gallium antimonide (GaSb) (space group F$\bar{4}$3m), Frank partial bounding an extrinsic stacking fault, Burgers vector 1/3⟨111⟩, line along ⟨110⟩, fault plane (111), lowest core structure found, dipole array with cores 22 Å apart; r²SCAN (remark: not checked against measurements); prelogarithmic energy factor 0.293 eV/Å; excess volume per unit length, mean of the Ga and Sb cores 1.7 Å³/Å
IrAl (space group Pm$\bar{3}$m), substitutional W on the Al sublattice at an anti-phase boundary on (110), with a shift of 1/2[1-11], after sliding sideways from the ideal structure; PBEsol on r2SCAN geometries (remark: not checked against measurements; the reference site may not be converged); E$_{seg}$ at the site nearest the fault plane, negative for binding -1.717 eV
fcc copper, substitutional palladium; RPBE (remark: the same calculation in PBEsol missed its lab check); Ω$_{rel}$ 3.9 Å3; dE_f/dε for biaxial strain in the (111) plane, tension positive -39 meV/%; ∂E$_{form}$/∂ε for [100] uniaxial loading with free lateral relaxation, tensile strain positive -6 meV/%
SiFI(a) → SiI(a) + F(a) on the Si-terminated (10$\bar{1}$2) face of NbSi$_2$; harmonic transition-state theory on RPBE//rev-vdW-DF2 (remark: a pose with a barely broken bond is lower; the surface itself rearranges); common logarithm of the rate constant of the back reaction in s⁻¹ per site, at 300 °C and unit coverages 5.4
the gas-phase dissociative ionization e⁻ + CH2FCF2 → CF2⁺ + CH2F + 2 e⁻, parent molecule: 1,1,2-trifluoroethyl radical; ωB97M-V//ωB97X-D3(BJ) (remark: not checked against measurements); thermochemical threshold E$_{th}$(0 K) 13.73 eV
fluorinated monoclinic ZrO2(-111), with 18.0 F per nm², reaction Zr* + 4 F* + 4 Si(CH3)3(OCH3)(g) → Zr vacancy + Zr(OCH3)4(g) + 4 SiF(CH3)3(g) at a top Zr atom (originally bonded to already come out onto the surface, 6.4 Å from its site, and has 6 F), in a rebuilt form of the surface, 1.33 nm² cell; rev-vdW-DF2//r2SCAN+rVV10 (remark: r2SCAN+rVV10 missed its lab check on which materials etch; the surface has many rebuilt forms, and lower ones may exist; the surface is metastable, as it has a lower form); overall energy of reaction per atom etched 1.81 eV
a-In-Zn-O (cation ratio In:Zn = 1:2), O atom (bonded to 2 In and 1 Zn; 3.33 Å from the defect) at an O vacancy (charge 0; the missing O was bonded to 2 In and 3 Zn; nearest metals Zn at 2.0 Å, In at 2.0 Å, Zn at 2.1 Å, In at 2.2 Å and Zn at 2.5 Å); r²SCAN (remark: not checked against measurements; a learned potential made the glass; it may ionize in a larger cell; with the core hole its sign may differ); O 1s XPS binding energy shift (initial-state approximation) referenced to the mean of all O sites in the defect-free film -0.41 eV; ΔE$_B$(O 1s, initial state) with respect to the same site in the defect-free cell -0.04 eV
clean Mo(110), reaction [C4H9S]* + TaCl5 → Cl* + [C4H9S]TaCl4* at a full inhibitor layer of butanethiol (bound by BuSH → C4H9S* + ½ H2; 5.9 per nm²), less one molecule per cell,, 1.54 nm² cell, gas at 10 Pa; transition-state theory on optB88-vdW//r2SCAN+rVV10 (remark: not checked against measurements; from a constrained structure, not a true saddle; its electronic state is in doubt; the adsorbed precursor is ionized, so this holds only at about one per cell; the top may be a constrained point on the way into the layer; with estimated vibrations); Arrhenius activation energy E$_a$ with the adsorbed state as initial state, T = 400 °C 1.48 eV; log10 of the forward rate constant from the adsorbed state (s⁻¹) at 400 °C 1.6
InGaZnO$_4$ (amorphous, quench rate = 3 K/ps), Zn atom (bonded to 4 O at 1.86 to 2.08 Å), defect-free, quenched sample 3; LAK on r2SCAN geometries (remark: such values missed their lab check; a learned potential made the glass; the sign means little, as η is near 1); electric quadrupole interaction constant C_Q(⁶⁷Zn) 32.1 MHz
bond-breaking step that turns adsorbed CHC into adsorbed C2 plus hydrogen adatom on Co/Si-terminated CoSi$_2$(110); r2SCAN+rVV10//rev-vdW-DF2 (remark: not checked against measurements); ΔE of reaction with adsorbates at infinite separation 0.31 eV
reaction Ti(C6H6)* → Ti* + C6H6* on Si-terminated TiSi(210) (axes b < c < a); r2SCAN+rVV10//rev-vdW-DF2 (remark: the same calculation in rev-vdW-DF2 missed its lab check; no saddle was found on the path); top of the proposed energy profile, referenced to the adsorbed reactant 1.74 eV
distorted cubic TaN(100) without adsorbates, surface Ta atom (bonded to 5 N, and to O of the adsorbate; 0.1 Å below the adsorbate-free surface's top heavy atom) beside reacted N2O (split into N2 (on Ta) and O (on Ta)), coverage 0.65 per nm²; RPBE ΔSCF on r2SCAN+rVV10 geometries (remark: its lab check passed, but had no case like this; the thin slab distorts; the surface is metastable, as it has a lower form; the slab is probably too thin, so it may be 0.4 eV off; other products may be lower); ΔBE(Ta 4f7/2) vs. the substrate peak 0.50 eV
ruthenium aluminide (RuAl) (space group Pm$\bar{3}$m), suspended 0.57 nm diameter [111]-oriented nanowire, 10 atoms per repeat, as Al5Ru5; PBEsol on rescaled r2SCAN geometries; maximum atomic magnetic moment 0.64 Bohr magnetons; min. on-site moment μ$_{min}$ (negative if antiparallel to μ$_{max}$) -0.01 Bohr magnetons; net magnetic moment per 10-atom cell (sum of atomic moments) 1.47 Bohr magnetons
SiMe4 adsorbed on bare Si(100), with buckled dimers (p(2×2)), coverage 0.85 per nm², intact; RPBE-D3//r2SCAN+rVV10 (remark: the same calculation in r2SCAN+rVV10 missed its lab check); energy of adsorption, negative when adsorption is favorable -0.46 eV
NiAl(110) with 1.1 Cl per nm² on its terrace, etch step *Ni + *Cl → NiCl(g) (the Ni is an adatom, and takes Cl from the terrace), 0.92 nm² cell; r2SCAN+rVV10 (remark: not checked against measurements; another form of the site takes a further ligand with no barrier; the open-shell product is less sure); largest cumulative energy rise from any state to a later one on the reaction and desorption pathway 3.57 eV
*CH$_3$CHCH$_2$ → *CH$_3$CHCH + *H over Ru(0001); harmonic transition-state theory on RPBE//rev-vdW-DF2; base-10 logarithm of the forward reaction rate constant in s⁻¹ at 200 °C 11.5; base-10 logarithm of the forward reaction rate constant in s⁻¹ at 300 °C 11.8; base-10 logarithm of the forward reaction rate constant in s⁻¹ at 400 °C 12.0; common logarithm of the rate constant of the back reaction in s⁻¹ per site, at 300 °C and unit coverages 7.7; base-10 logarithm of the reactive sticking coefficient at 300 °C -2.6
a-In-Zn-O (cation ratio In:Zn = 1:3), O atom (neighbours Zn at 1.93 Å (which has 4 O), Zn at 1.98 Å (4 O), Zn at 2.05 Å (5 O), In at 2.09 Å (6 O)), defect-free, quenched sample 1; r2SCAN ΔSCF (remark: not checked against measurements; a learned potential made the glass); E$_B$(O 1s) − ⟨E$_B$(O 1s, defect-free film)⟩ 0.07 eV
gaseous GaCl3(NCMe), name: (acetonitrile)trichlorogallium; ωB97X-D3(BJ); zero-point vibrational energy (ZPVE) 1.401 eV
gaseous NbFCl2, name: dichlorofluoroniobium; ωB97M-V//ωB97X-D3(BJ) (remark: the singlet is spin-contaminated, so the true gap may differ much); electronic energy of the singlet state with respect to the triplet state 0.19 eV
C-type yttrium oxide, niobium on the yttrium site, on the 8a site with 6 O neighbours at a mean 2.28 Å; DD-RSH-CAM (remark: less sure for a partly filled d or f shell; the host's gap may be too wide); (+/2+) charge transition level above the VBM 4.46 eV; (+/2+) charge transition level below the CBM 2.62 eV; (0/+) charge transition level above the VBM 5.43 eV; donor ionization energy (0/+) 1.66 eV; acceptor ionization energy (−/0) 6.05 eV; (−/0) charge transition level below the CBM 1.03 eV
a-In-Zn-O (cation ratio In:Zn = 5:1), In atom (with a share of the trapped electrons; neighbours O at 2.14, 2.16, 2.20 and 2.34 Å; nearest metal In at 3.08 Å; 3.84 Å from the defect) at interstitial H (charge -1; as a hydroxyl; nearest metals In at 2.7 Å, In at 2.8 Å, In at 2.8 Å, In at 2.8 Å and In at 2.9 Å); r²SCAN (remark: a learned potential made the glass; metals trap two of the electrons, and in HSE06 such forms are almost never as stable as charge +1; includes a lasting rearrangement of the glass); Δn$_s$ in the atomic sphere relative to the same atom without the defect 0.11
Sc-doped wurtzite GaN with Sc on 16.7% of cation sites, (0001) film at 0% biaxial strain, one quasi-random Ga40Sc8N48 cell, uniform polarization reversal through the layered hexagonal structure; r2SCAN+rVV10; switched charge density along c divided by two (P$_s$) 126.2 μC cm⁻²; mean anion displacement between the two polarization states, relative to the cations 1.242 Å; Z* of an anion averaged over its travel -2.99 e
Y-doped wurtzite AlN with Y on 33.3% of cation sites, stress-free, one quasi-random Al32Y16N48 cell; r2SCAN+rVV10; cell volume per cation 25.06 Å3; axial ratio c/a 1.545; average internal cell parameter u, in units of c 0.3930
amorphous phase of Si$_2$N$_2$O, reaction Si-N + H2O → Si-OH + H-N of one molecule with one Si-N bond, at one 1.79 Å bond picked for a low transition state, with the attacked Si bonded to 4 N, and the leaving N to 3 Si at angles of 93° and 156° to the bond, in the product; r2SCAN+rVV10 (remark: a learned potential made the glass); Bader charge on Si at the site of attack 3.12 e; Bader charge on the leaving N atom -1.99 e; Bader effective charge of the O atom originating from the molecule -1.47 e; Bader charge on the transferred H atom 0.45 e